Within GGA-PBE, a vanadium-on-Hf substitution in a sheet of Cl1 Hf1 N1 (1-in-8 replacement) is found to have a net spin magnetisation per cell of 1 μB and a largest single-site spin moment (m<sub>max</sub>) of 0.955 μB.
Within GGA-PBE, S substituting for I in CsCl-type RbI (space group Pm-3m) (1 in 16) is found to have a net spin magnetisation per cell of 1 μB and a largest single-site spin moment (m<sub>max</sub>) of 0.402 μB.